Calculated properties

At the HSE06@PBE level, a (001)-oriented diamond cubic silicon surface in Fd$\bar{3}$m, cubic (slab thickness 6.8 Å, H-passivated) shows a calculated band gap of 2.41 eV. In experiments on bulk Si (adamantine, Fd-3m), the band gap is 1.12 eV (300 K).
At the DFT-LDA level, a 2D sheet of CdCl2-type nickel iodide in R$\bar{3}$m, rhombohedral (number of layers: 1) (remark: not the ground state) shows a largest spin moment on one atom of 1.165 μB.
At the DFT-LDA level, Sn substituting for Sb (next to 6 Te) in a sheet of GeSb2SeTe3 (12.5% Sn) (remark: doubtful) shows a work function of 4.70 eV.
At the DFT (PBEsol) level, a (100)-oriented RuVO$_4$ surface in Cmmm, orthorhombic (slab thickness = 6.5 Å) shows a surface energy of 1.09 J/m2.